CuPtBa2Sb2 (space group P-6m2), biaxially strained by +3% in the (0001) plane, cell otherwise fixed
functional: DFT-r2SCAN
remark: doubtful
strain energy per atom: 25.59 meV atom⁻¹

CoFe14Mn (space group Cmmm), uniaxial [100] strain of +0.5%
functional: PET-OMat-S (machine-learned potential)
strain energy per atom: 0.141 meV atom⁻¹
tension-positive uniaxial stress: 0.776 GPa